* CsKUCl6 [P-31c]: r2SCAN+U distance to the next valence band of its spin 0.00 eV, distance to the valence top of the other spin 1.57 eV
* ZnIrZr2 [Amm2, orthorhombic]: r²SCAN (remark: metallic, and in good metals electrons carry most of the heat) bulk over shear modulus 2.83, longitudinal sound speed 4.74 km/s, transverse sound speed 2.33 km/s, mean sound speed 2.61 km/s, Debye temperature 293 K, minimum lattice thermal conductivity 0.74 W/(m K)
* Mn4ScGe6 [I-42m, tetragonal]: r²SCAN nearest neighbours (Mn–Ge) 2.34 Å, nearest neighbours (Sc–Mn) 3.08 Å
* Nb2Mn3Ni [R-3m]: r²SCAN quadrupole coupling size (Mn) 8.76 MHz, highest NQR line (Mn) 2.58 MHz, field gradient Vzz (Ni) 1.81 ×10²¹ V/m², field gradient's asymmetry (Ni) 0.69, quadrupole coupling size (Ni) 7.10 MHz, highest NQR line (Ni) 3.82 MHz
* Ir2La6Te3Se [C2/m, monoclinic]: r2SCAN+rVV10 electrons per atom (filled shells, Te 5s) 1.6, band centre from the Fermi level (filled shells, Te 5s) -11.59 eV, electrons per atom (filled shells, Te 5p) 4.5, band centre from the Fermi level (filled shells, Te 5p) -3.25 eV, electrons per atom (filled shells, Se 4p) 4.5, band centre from the Fermi level (filled shells, Se 4p) -4.15 eV
* HoTb3K4S8 [R-3m, rhombohedral]: r2SCAN+rVV10 electron density of states mass 1.2 m_e, effective density of conduction states at 300 K 3.2e+19 per cm³, distance to the next conduction band 0.01 eV, hole mass 0.84 m_e, hole density of states mass 1.7 m_e, effective density of valence states at 300 K 5.4e+19 per cm³
* NpBaCsO4 [I4mm, tetragonal]: r2SCAN+U mean Bader basin volume (Cs) 32.6 Å³, mean Bader basin volume (Ba) 27.2 Å³, mean Bader basin volume (Np) 15.0 Å³, mean Bader basin volume (O) 15.7 Å³
* C20H24F6N6O2Si [P-1]: r2SCAN+rVV10 bulk modulus 18 GPa
* K4I3Cl [Cmmm, orthorhombic]: HSE06 computed least direct gap 4.86 eV, computed band gap with spin-orbit coupling 4.57 eV, computed least direct gap with spin-orbit coupling 4.57 eV
* Zn3K2O4 [C2/c, monoclinic]: r²SCAN gap slope with pressure 49.1 meV/GPa, computed gap slope with log volume -2.91 eV, computed least direct gap slope with log volume -2.91 eV, hydrostatic bulk modulus 59.3 GPa
* ZnTlAsO4 [P2_1, monoclinic]: r²SCAN mean electron effective mass 0.86 electron masses
* Na2Mn3Br8 [R-3m]: HSE06 computed least direct gap 4.41 eV